Simulation summary

As₂BaGa₂ in P2/m, temperature: 600, doping: 19 by r2SCAN with spin-orbit coupling => conductivity mass of electrons (n = 10¹⁹ cm⁻³, T = 600 K) 0.29 m_0, power factor S²σ at optimal electron doping at 600 K for a relaxation time of 10 fs 23.0 μW/(cm K²), doping-optimised n-type power factor along the most favourable axis at 600 K for a 10 fs scattering time 53.4 μW/(cm K²), hole conductivity effective mass at 600 K and a carrier concentration of 10¹⁹ cm⁻³ 0.29 m_0, (S²σ)_max for hole doping (CRTA, τ = 10 fs, T = 600 K) 6.7 μW/(cm K²), (S²σ)_max for hole doping along the highest-PF axis (CRTA, τ = 10 fs, T = 600 K) 11.1 μW/(cm K²)
Au₃Lu₃Sb₄ in I4̄3d, temperature: 600, doping: 19 by DFT-r2SCAN => conductivity mass of electrons (n = 10¹⁹ cm⁻³, T = 600 K) 0.30 m_0, n-type complexity factor Nv*K* at 600 K and n = 10¹⁹ cm⁻³ 6.1, power factor S²σ at optimal electron doping at 600 K for a relaxation time of 10 fs 36.6 μW/(cm K²), doping-optimised n-type power factor along the most favourable axis at 600 K for a 10 fs scattering time 36.6 μW/(cm K²), n-type power factor anisotropy at 600 K (best-axis peak over worst-axis value at the same doping) 1.0, hole conductivity effective mass at 600 K and a carrier concentration of 10¹⁹ cm⁻³ 1.04 m_0